Simulation summary

With DFT-r2SCAN, we obtain for Zn at the Σ3 (112)[1-10] symmetric tilt grain boundary of bcc W (1 solute atom per 0.74 nm²) (remark: not checked against measurements) a surface segregation energy from a substitutional site in bulk W, solute at its most stable site on either fracture surface (negative if bound) of -1.77 eV.